Zr₂CuAs in #11 was studied in r2SCAN, where its interband ε2 (0.5 eV) equals 42, its interband ε2 (0.75 eV) equals 25, its interband ε2 (1 eV) equals 18, its interband ε2 (1.25 eV) equals 15, its interband ε2 (1.5 eV) equals 14 and its interband ε2 (2 eV) equals 13.
Within r2SCAN, ZrIr₅ in #65 is found to have an interband ε2 (3 eV) of 21 and an interband ε2 (5 eV) of 11.
Within r2SCAN, Ti4Co7Ge6 in Im-3m is found to have an interband ε2 (3 eV) of 21 and an interband ε2 (5 eV) of 9.5.
Within r2SCAN, MgTaPt2 in Pmm2 is found to have an interband ε2 (3 eV) of 12 and an interband ε2 (5 eV) of 9.9.
InTi₃Se₆ in #148 was studied in r²SCAN+rVV10, where its interband ε2 (3 eV) equals 6.4 and its interband ε2 (5 eV) equals 9.8.
Within r2SCAN, Ru₄Ir₃ in #176 is found to have an interband ε2 (0.5 eV) of 114, an interband ε2 (0.75 eV) of 58, an interband ε2 (1 eV) of 43, an interband ε2 (1.25 eV) of 42, an interband ε2 (1.5 eV) of 41 and an interband ε2 (2 eV) of 44.
Rh₅Ge₂As in #55 was studied in r2SCAN, where its interband ε2 (3 eV) equals 13 and its interband ε2 (5 eV) equals 11.
Within r2SCAN, Zr4PtCu in Cmmm is found to have an interband ε2 (0.5 eV) of 80, an interband ε2 (0.75 eV) of 58, an interband ε2 (1 eV) of 44, an interband ε2 (1.25 eV) of 35, an interband ε2 (1.5 eV) of 29 and an interband ε2 (2 eV) of 28.
Within r²SCAN+rVV10, Bi₃OTe₃ in #176 is found to have an interband ε2 (0.5 eV) of 22, an interband ε2 (0.75 eV) of 6.0, an interband ε2 (1 eV) of 2.0, an interband ε2 (1.25 eV) of 0.81, an interband ε2 (1.5 eV) of 0.63 and an interband ε2 (2 eV) of 10.
Within r2SCAN, La₂YPd₄Ge₃ in #115 is found to have an interband ε2 (3 eV) of 9.1 and an interband ε2 (5 eV) of 7.6.
Pd₇InBi₂Te₂ in #139 was studied in r2SCAN, where its interband ε2 (0.5 eV) equals 66, its interband ε2 (0.75 eV) equals 52, its interband ε2 (1 eV) equals 53, its interband ε2 (1.25 eV) equals 39, its interband ε2 (1.5 eV) equals 26 and its interband ε2 (2 eV) equals 15.
Mg₅Bi in #65 was studied in r2SCAN, where its interband ε2 (3 eV) equals 8.8 and its interband ε2 (5 eV) equals 2.0.
Within r2SCAN, Pt₂AlSn in #11 is found to have an interband ε2 (0.5 eV) of 46, an interband ε2 (0.75 eV) of 38, an interband ε2 (1 eV) of 23, an interband ε2 (1.25 eV) of 19, an interband ε2 (1.5 eV) of 17 and an interband ε2 (2 eV) of 12.
Within r2SCAN, TiFe₄Pd in #216 is found to have an interband ε2 (3 eV) of 17 and an interband ε2 (5 eV) of 7.1.
TiPd₁₄In in #123 was studied in r2SCAN, where its interband ε2 (0.5 eV) equals 82, its interband ε2 (0.75 eV) equals 69, its interband ε2 (1 eV) equals 49, its interband ε2 (1.25 eV) equals 44, its interband ε2 (1.5 eV) equals 40 and its interband ε2 (2 eV) equals 24.
Within r2SCAN, SrMgZn2 in P63/mmc is found to have an interband ε2 (3 eV) of 6.5 and an interband ε2 (5 eV) of 3.5.
PtGe₂ in #14 was studied in r2SCAN, where its interband ε2 (0.5 eV) equals 85, its interband ε2 (0.75 eV) equals 53, its interband ε2 (1 eV) equals 35, its interband ε2 (1.25 eV) equals 23, its interband ε2 (1.5 eV) equals 17 and its interband ε2 (2 eV) equals 14.
Within r2SCAN, CaIrGa₂Al₂ in #51 is found to have an interband ε2 (0.5 eV) of 27, an interband ε2 (0.75 eV) of 16, an interband ε2 (1 eV) of 14, an interband ε2 (1.25 eV) of 14, an interband ε2 (1.5 eV) of 15 and an interband ε2 (2 eV) of 29.
Within r2SCAN, Ta5Mo4Pd in P4/mmm is found to have an interband ε2 (3 eV) of 18 and an interband ε2 (5 eV) of 16.
LaAu₂Zn₅ in #71 was studied in r2SCAN, where its interband ε2 (3 eV) equals 8.5 and its interband ε2 (5 eV) equals 6.5.
Within r2SCAN, NaCl-type ThN is found to have an interband ε2 (3 eV) of 1.2 and an interband ε2 (5 eV) of 5.2.
Ag₄In₂Al in #8 was studied in r2SCAN, where its interband ε2 (3 eV) equals 6.5 and its interband ε2 (5 eV) equals 2.6.
SrMg₂Ag₃ in #63 was studied in r2SCAN, where its interband ε2 (0.5 eV) equals 91, its interband ε2 (0.75 eV) equals 53, its interband ε2 (1 eV) equals 43, its interband ε2 (1.25 eV) equals 31, its interband ε2 (1.5 eV) equals 19 and its interband ε2 (2 eV) equals 8.5.
SrMgCuZn₂ in #44 was studied in r2SCAN, where its interband ε2 (3 eV) equals 5.6 and its interband ε2 (5 eV) equals 2.8.